Sc3Hf11C13 in R-3m by r2SCAN -> ρ_calc 10.63 g cm⁻³, energy relative to competing phases 40 meV atom⁻¹, E_coh 7.67 eV atom⁻¹, density of states at the Fermi level 0.18 per eV per atom
uranium zirconium carbide UZr2C3 in C2/m, #12, neutral carbon-site vacancy, C-rich regime by r2SCAN -> ΔE_f 1.94 eV
ordered Ni4Ga0.5Al0.5 in R-3m, #166 by r2SCAN -> bulk modulus B_0 206 GPa
Cs6Ta3Ni3Zn4As10 in P-4m2, #115 by r2SCAN -> ρ_calc 6.17 g cm⁻³, energy relative to competing phases 31 meV atom⁻¹, E_coh 3.47 eV atom⁻¹, density of states at the Fermi level 0.17 per eV per atom
ordered Ba0.5Sr0.5AlGeN3 in Pc, #7 by DD-RSH-CAM -> computed fundamental gap at the DD-RSH-CAM level 4.68 eV
RuVO2F6 in Amm2, #38 by r²SCAN+rVV10 -> exfoliation energy 23.7 meV Å⁻²
intermetallic Pt6ZnGa5 in P-62m, #189 by PBEsol -> G-modulus 40 GPa, E 110 GPa
tellurium chloropentafluoride in P1, #1, (1 -1 1)-oriented surface by r²SCAN+rVV10 -> E_surf 0.15 J m⁻²
lithium manganese oxide Li3Mn4O8 in P4_32_12, #96 by r²SCAN+U -> bulk modulus B_0 110 GPa
sodium bismuth sulfide NaBi4S7 in P-3m1, #164 by r²SCAN+rVV10 (remark: the magnetic order is undecided) -> maximum atomic magnetic moment μ_max 0.15 Bohr magnetons, magnetic polarization J 0.03 T, absolute DOS spin polarization at E_F 11 %, min(E_non-FM) − E_FM 0.0 meV per magnetic atom
scandium bismuth oxide Sc9Bi5O5 in P-1, #2 by r²SCAN+rVV10 -> average volume per atom 19.4 Å3/atom
AuHf30SbC15TeBr28 in Cm, #8 by r2SCAN -> ρ_calc 7.53 g cm⁻³, energy relative to competing phases 34 meV atom⁻¹, E_coh 5.90 eV atom⁻¹, density of states at the Fermi level 0.10 per eV per atom
gallium titanium fluoride GaTiF7 in Imma, #74 by r2SCAN -> bulk modulus B_0 34 GPa
LiAlGeSiN4 in I-4, #82, magnesium substitutional on lithium by a hydrogen-like model (on r²SCAN's band mass) (remark: a hydrogen-like estimate) -> dopant donor level below the CBM (HSE06) 0.11 eV, ionisation energy of the defect's deepest level with respect to the nearer band edge (HSE06) 0.11 eV
InAl2Sb3 in P3m1 by DD-r²SCANH with spin-orbit coupling -> computed bandgap 1.31 eV
zinc aluminum tin arsenide ZnAl2SnAs4 in I-42m, #121 by HSE06 -> average volume per atom 24.1 Å3/atom